First-principles data

SnGe (R3m), under biaxial strain of +0.8% in the (0001) plane / PBE+D3 / computed E_g: 0.00 eV
SnSiGe₂ (R3̄m), under biaxial strain of +0.75% in the (0001) plane / TPSS / computed E_g: 0.00 eV
Cu₂InAlO₄ (P3̄m1) / PBE / computed E_g: 0.64 eV
InSe, 2D sheet, biaxial in-plane strain ε = +1.2% / HSE06 / computed E_g: 2.01 eV
ScV₂N₂Br (P6̄m2), [11̄00] axis strained uniaxially by +1.5% / optB88-vdW / computed E_g: 0.00 eV
SnGeSb4Te8 (R-3m), at 4.5 GPa / PBEsol / computed E_g: 0.00 eV
MgCd₄O₅ (Cm), [010] axis strained uniaxially by -1% / HSE03 / computed E_g: 1.27 eV
Ti₅Ga₄ (P6₃/mcm), under biaxial strain of -1.6% in the (0001) plane / r²SCAN / computed E_g: 0.00 eV
MgZnSe₂ (P3m1), under biaxial strain of +1.6% in the (0001) plane / PBE0@PBE / computed E_g: 3.21 eV
AgNi (P4/mmm) / LDA (VWN) / computed E_g: 0.00 eV
MgCdZn₄O₆ (R3) / HSE06@PBE / computed E_g: 2.69 eV
Cs2Cu2Br5I (Fmm2), on the lattice of Cs2Au2Br5I / PBE0 / computed E_g: 1.69 eV